Calculated properties

compound; case; method; remark; E_a,app (from the gas-phase reactant) [eV]
reaction Ru(cymene)(chd)* → Ru(cyclo[CH2CHCHCHCHCH])(cymene)* + H* on Ru(0001) precovered with 10.1 H per nm²; 1.59 nm² cell, chd: 1,3-cyclohexadiene, cymene: p-cymene; rev-vdW-DF2; "this method missed its lab check on clean surfaces' barriers; the search may have missed a lower arrangement of the layer; any barrier to entering the layer is left out"; -0.76
dissociation of adsorbed BH2OC(CF3)(CHC(CF3)(O)) into adsorbed BHOC(CF3)(CHC(CF3)(O)) and an adsorbed H atom on the (211) surface of Ir; -; rev-vdW-DF2; "this method missed its lab check; the barrier may be far too high, as the path may not begin at the reactant's lowest pose"; -2.30
reaction HCl* → Cl* + H* on Si-terminated tetragonal MoSi2(112) precovered with 3.2 CH per nm²; 1.24 nm² cell; r2SCAN+rVV10//rev-vdW-DF2; "the same calculation in rev-vdW-DF2 missed its lab check on clean surfaces' barriers; any barrier to entering the layer is left out"; -0.23
HI_ads → H_ads + I_ads on I-precovered Mo(110), with 6.2 × 10^14 I atoms/cm² already on the surface; 1.12 nm² cell; r2SCAN+rVV10//rev-vdW-DF2; "the same calculation in rev-vdW-DF2 missed its lab check on clean surfaces' barriers; any barrier to entering the layer is left out"; -0.19
decomposition of surface-bound O2 to 2 surface-bound oxygen atoms on Rh(111) already carrying 9.9 O per nm²; 1.01 nm² cell; RPBE//rev-vdW-DF2; "the layer rearranges into a higher form than its reference, and a lower one may exist; the search may have missed a lower arrangement of the layer; any barrier to entering the layer is left out"; 1.09
Si3H8(a) → SiH3SiH2(a) + SiH3(a) at the Si-terminated CoSi2(111) surface; -; rev-vdW-DF2; this method missed its lab check; 0.24
reaction SiI3N(C(CH3)(NCH3))(CH3)* → Me-amd* + SiI3* on Sc/Si-terminated ScSi(010) (axes c < a < b); Me-amd: N,N'-dimethylacetamidinate; optB88-vdW//rev-vdW-DF2; "the same calculation in rev-vdW-DF2 missed its lab check; it probably has a faster way to split; only an estimate, as no saddle converged; a reactant or product has no intact minimum"; -1.99
the reaction SiHCl3* → SiCl3* + H* on Si-terminated C54-TiSi2(111); -; optB88-vdW//rev-vdW-DF2; "the same calculation in rev-vdW-DF2 missed its lab check; an earlier saddle may be higher; only an estimate, as no saddle converged"; -0.43
SiI4* -> SiI3* + I* on RhSi(011) with the MnP structure, Si-terminated, in the b < a < c setting; -; r2SCAN+rVV10//rev-vdW-DF2; "the same calculation in rev-vdW-DF2 missed its lab check; it probably has a faster way to split; a reactant or product has no intact minimum"; -0.92
C2H6* ⟶ C2H5* + H* dissociation on the mixed Ru/Si-terminated (110) facet of RuSi (CsCl type); -; RPBE//rev-vdW-DF2; -; 1.45
CH3CH2CH2CH3* → CH3CH2CH2CH2* + H* on the Si-terminated NbSi2(10-12) surface; -; RPBE//rev-vdW-DF2; the surface itself rearranges; 1.65